Calculated properties

[PBEsol ΔSCF on r²SCAN+rVV10 geometries] bare, unpassivated (110) RuAl, C atom (bonded to H, 2 C and Zr; one of 5 alike) of intact adsorbed ZrCp(NMe2)3, coverage 1.00 per nm² (remark: not checked against measurements; the hole is probably overscreened in this small cell; a charge-transfer final state, so the main line may lie higher): core-level C 1s binding-energy shift (relative to C bonded to H, 2 C and Zr in gaseous ZrCp(NMe2)3, after adding the adsorbate-free surface's work function) = -0.09 eV
[HSE06 ΔSCF on r²SCAN+rVV10 geometries] amorphous Al2O3 with 7.2 OH per nm², C atom (bonded to H, 2 C and Co; one of 5 alike) of intact adsorbed CoCp(CO)2, coverage 0.90 per nm² (remark: not checked against measurements; one small patch, and a learned potential made the glass; the surface is metastable, as it has a lower form): core-level C 1s binding-energy shift (relative to C bonded to H, 2 C and Co in gaseous CoCp(CO)2) = -0.22 eV
[r²SCAN ΔSCF on r²SCAN+rVV10 geometries] amorphous HfO₂ with a surface OH density of 6.7 nm⁻², C atom (in C5HF6O2; bonded to 3 F and C; one of 2 alike) of reacted hexafluoroacetylacetone (enol) (split into C5HF6O2 (on Hf) and H (on O)), coverage 0.84 per nm² (remark: not checked against measurements; one small patch, and a learned potential made the glass; other products may be lower): shift in C 1s binding energy from that of C bonded to 3 F and C in hexafluoroacetylacetone vapor (1.34, 1.34, 1.34 and 1.52 Å from its non-hydrogen neighbors) = -2.23 eV, initial-state part of the C 1s shift (relative to C bonded to 3 F and C in gaseous Hhfac, 1.34, 1.34, 1.34 and 1.52 Å from its heavy neighbours) = -1.08 eV, final-state (screening) part of the C 1s shift (relative to C bonded to 3 F and C in gaseous Hhfac, 1.34, 1.34, 1.34 and 1.52 Å from its heavy neighbours) = -1.15 eV
[RPBE ΔSCF on r²SCAN+rVV10 geometries] bare, unpassivated (110) NiAl, C atom (in CO; bonded to O, and to Ni of the surface) of reacted COS (split into CO (on Ni) and S (on Al and Ni)), coverage 1.08 per nm² (remark: not checked against measurements; other products may be lower): C 1s core-electron binding energy shift (ΔCEBE) from the C with bonded neighbours O and S in COS vapour, once the pre-adsorption work function is added to the surface value = -4.41 eV
[r²SCAN ΔSCF on r²SCAN+rVV10 geometries] pristine rhodium (111) substrate, C atom (in C2H5Zn; bonded to 2 H, C and Zn) of the adsorbed product of the step ZnEt2 → ZnEt* + Et*, coverage 1.01 per nm² (remark: not checked against measurements; the product may have lower forms): core-level C 1s binding-energy shift (relative to C bonded to 2 H, C and Zn in gaseous ZnEt2, after adding the adsorbate-free surface's work function) = -1.42 eV, initial-state part of the C 1s shift (relative to C bonded to 2 H, C and Zn in gaseous ZnEt2, after adding the adsorbate-free surface's work function) = 0.85 eV, final-state (screening) part of the C 1s shift (relative to C bonded to 2 H, C and Zn in gaseous ZnEt2, after adding the adsorbate-free surface's work function) = -2.27 eV
[PBEsol ΔSCF on r²SCAN+rVV10 geometries] bare amorphous InGaZnO4, C atom (bonded to 3 H and N; one of 6 alike) of intact adsorbed HfCp(NMe2)3, coverage 0.86 per nm² (remark: not checked against measurements; one small patch, and a learned potential made the glass): C 1s binding energy shift vs. C bound to 3 H and N in HfCp(NMe2)3 vapor = 0.18 eV
[r²SCAN ΔSCF on r²SCAN+rVV10 geometries] amorphous SiO₂ with a surface OH density of 4.1 nm⁻², C atom (in a molecule with no bond to the surface; bonded to 2 H, C and P) of intact adsorbed BuPO3H2, coverage 0.69 per nm² (remark: not checked against measurements; one small patch, and a learned potential made the glass; the surface is metastable, as it has a lower form): core-level C 1s binding-energy shift (relative to C bonded to 2 H, C and P in gaseous BuPO3H2) = -0.41 eV, initial-state part of the C 1s shift (relative to C bonded to 2 H, C and P in gaseous BuPO3H2) = 0.33 eV, final-state (screening) part of the C 1s shift (relative to C bonded to 2 H, C and P in gaseous BuPO3H2) = -0.74 eV
[PBEsol ΔSCF on r²SCAN+rVV10 geometries] Ru(0001) with one hcp-bound O atom per four top-layer Ru atoms (2×2 periodicity), C atom (bonded to 3 H and O) of intact adsorbed MeOH, coverage 0.99 per nm² (remark: not checked against measurements): core-level C 1s binding-energy shift (relative to C bonded to 3 H and O in gaseous MeOH, after adding the adsorbate-free surface's work function) = -1.02 eV
[RPBE ΔSCF on r²SCAN+rVV10 geometries] pristine copper (111) substrate, C atom (bonded to 2 H, O and C) of intact adsorbed BuOH, coverage 1.14 per nm² (remark: not checked against measurements): core-level C 1s binding-energy shift (relative to C bonded to 2 H, O and C in gaseous BuOH, after adding the adsorbate-free surface's work function) = -0.93 eV
[PBEsol ΔSCF on r²SCAN+rVV10 geometries] bare GaN(10-10), C atom (bonded to 2 C and N) of intact adsorbed aniline, coverage 1.01 per nm² (remark: not checked against measurements; less sure, as electrons probably drifted into a level that the hole pulls down): C 1s binding energy shift vs. C bound to N and 2 C in gaseous aniline = 0.00 eV
[RPBE ΔSCF on r²SCAN+rVV10 geometries] pristine molybdenum (110) substrate, C atom (in CH3; bonded to 3 H, and to 3 Mo of the surface; one of 2 alike) of reacted GaMe3 (split into CH3Ga (on Mo) and 2 × CH3 (on Mo)), coverage 0.89 per nm² (remark: not checked against measurements; other products may be lower): ΔEB(C 1s) relative to gas-phase TMGa (C bound to 3 H and Ga), with Φ of the adsorbate-free surface added to the adsorbate's EB = -0.93 eV
[PBEsol ΔSCF on r²SCAN+rVV10 geometries] pristine cobalt (0001) substrate, C atom (in C7H10Pt; bonded to 3 H and C) of reacted Pt(MeCp)Me3 (split into C7H10Pt (on Co) and 2 × CH3 (on Co)), coverage 1.19 per nm² (remark: not checked against measurements; other products may be lower; the hole is probably overscreened in this small cell; a charge-transfer final state, so the main line may lie higher): core-level C 1s binding-energy shift (relative to C bonded to 3 H and C in gaseous Pt(MeCp)Me3, after adding the adsorbate-free surface's work function) = -0.52 eV
[PBEsol ΔSCF on r²SCAN+rVV10 geometries] bare MgO(100), C atom (bonded to 2 H, C and Zn; one of 2 alike) of intact adsorbed ZnEt2, coverage 0.71 per nm² (remark: not checked against measurements): core-level C 1s binding-energy shift (relative to C bonded to 2 H, C and Zn in gaseous ZnEt2) = -1.41 eV
[HSE06 ΔSCF on r²SCAN+rVV10 geometries] 4H-SiC(0001) surface functionalized with one OH at each top-layer Si site, C atom (bonded to 3 H and O; one of 4 alike) of intact adsorbed Hf(OMe)4, coverage 1.02 per nm² (remark: not checked against measurements; an idealized termination): Eb(C 1s) − Eb(1s of C bonded to 3 H and O in gaseous Hf(OMe)4) = -1.43 eV
[HSE06 ΔSCF on r²SCAN+rVV10 geometries] β-Si₃N₄(0001) slab terminated by 6.0 NH₂ and 6.0 NH per square nanometer of surface, C atom (bonded to 3 H and N; one of 6 alike) of intact adsorbed Al(NMe2)3, coverage 0.67 per nm² (remark: not checked against measurements): C 1s core-level shift (CLS) with respect to carbon bonded to 3 H and one N in the free tris(dimethylamido)aluminium molecule = -2.08 eV
[r²SCAN ΔSCF on r²SCAN+rVV10 geometries] pristine tungsten (110) substrate, C atom (in C8H8O2Ru; bonded to O and Ru, and to 3 W of the surface; one of 2 alike) of reacted tricarbonyl(1,3-cyclohexadiene)ruthenium (split into C8H8O2Ru (on W) and CO (on W)), coverage 0.88 per nm² (remark: not checked against measurements; other products may be lower): core-level C 1s binding-energy shift (relative to C bonded to O and Ru in gaseous Ru(chd)(CO)3, after adding the adsorbate-free surface's work function) = -3.58 eV, initial-state part of the C 1s shift (relative to C bonded to O and Ru in gaseous Ru(chd)(CO)3, after adding the adsorbate-free surface's work function) = -0.17 eV, final-state (screening) part of the C 1s shift (relative to C bonded to O and Ru in gaseous Ru(chd)(CO)3, after adding the adsorbate-free surface's work function) = -3.41 eV
[RPBE ΔSCF on r²SCAN+rVV10 geometries] TaN(100) (cubic, clean, distorted), C atom (in C3H9Si; bonded to 3 H and Si; C-Si 1.89 Å; one of 2 alike) of reacted SiMe3Cl (split into C3H9Si (on Ta) and Cl (on Ta)), coverage 0.65 per nm² (remark: not checked against measurements; the thin slab distorts; the surface is metastable, as it has a lower form; the slab is probably too thin, so it may be 0.4 eV off; other products may be lower): C 1s CLS (reference: C bonded to 3 H and Si in gaseous SiMe3Cl, adsorbate-free surface WF added) = -2.78 eV
[PBEsol ΔSCF on r²SCAN geometries] zinc-blende GaAs in F-43m, C on As's site next to a vacancy of As, charge 0, atom: C with 4 Ga at 1.98 to 2.07 Å, part of the defect (remark: such values missed their lab check; one k-point can split like atoms by about 0.3 eV): C 1s core-level shift with respect to C_As in the -1 charge state = 0.32 eV
[r²SCAN ΔSCF on r²SCAN+rVV10 geometries] pristine iridium (111) substrate, C atom (in C4MoO4; bonded to O and Mo; one of 3 alike) of reacted Mo(CO)6 (split into C4MoO4 (on Ir) and 2 × CO (on Ir)), coverage 0.98 per nm² (remark: not checked against measurements; other products may be lower): chemical shift ΔEb of the C 1s photoelectron line after adding the work function of the surface without adsorbates, taking C attached to O and Mo in gas-phase Mo hexacarbonyl as zero = -2.27 eV, initial-state part of the C 1s shift (relative to C bonded to O and Mo in gaseous hexacarbonylmolybdenum, after adding the adsorbate-free surface's work function) = 0.19 eV, final-state (screening) part of the C 1s shift (relative to C bonded to O and Mo in gaseous hexacarbonylmolybdenum, after adding the adsorbate-free surface's work function) = -2.46 eV
[PBEsol ΔSCF on r²SCAN geometries] C in Fd3̄m, interstitial C complexed with interstitial H, charge -1, atom: C with 1 H at 1.01 Å and 3 C at 1.31 to 1.44 Å, part of the defect (remark: such values missed their lab check; it made C-H's shift too negative): C 1s core-electron binding energy shift (ΔCEBE) relative to the pristine lattice = -3.78 eV
[r²SCAN ΔSCF on HSE06 geometries] SiO₂/4H-SiC (polar faces, model 4), C atom (bonded to 3 Si at 1.79 to 1.80 Å; 2.0 Å from the defect's centre; 3.1 Å into the 4H-SiC from the interface at the C face (000-1) of 4H-SiC) at a Si vacancy (charge -2; spin moment 2 μB; 3.9 Å into the 4H-SiC from the interface at the C face (000-1) of 4H-SiC) in a stack (remark: atoms' shifts narrowly missed their lab check; one small model of the interface; the mean of any spin-split line): EB(C 1s) − ⟨EB⟩(C 1s inside defect-free 4H-SiC) = -2.43 eV
[PBEsol ΔSCF on r²SCAN+rVV10 geometries] pristine aluminum (111) substrate, C atom (bonded to 3 H and Al; one of 2 alike) of intact adsorbed AlMe2Cl, coverage 0.91 per nm² (remark: not checked against measurements): C 1s CLS (reference: C bonded to 3 H and Al in AlMe2Cl gas, WF of the adsorbate-free surface added) = -2.49 eV
[HSE06 ΔSCF on r²SCAN+rVV10 geometries] clean m-ZrO₂(1̄11), C atom (in C3H9Si; bonded to 3 H and Si; one of 3 alike) of reacted SiHMe3 (split into C3H9Si (on O) and H (on Zr)), coverage 0.75 per nm² (remark: not checked against measurements; other products may be lower): core-level C 1s binding-energy shift (relative to C bonded to 3 H and Si in gaseous SiHMe3) = -0.64 eV
[HSE06 ΔSCF on r²SCAN geometries] monoclinic Ga₂O₃, C at the O position complexed with interstitial H, charge +1, on the O site with 3 Ga at 1.84 to 1.94 Å, atom: C with 1 O at 1.61 Å and 3 Ga at 1.93 to 1.98 Å, part of the defect (remark: such values missed their lab check): ΔEB(C 1s) relative to C_i (q = +4) = -8.32 eV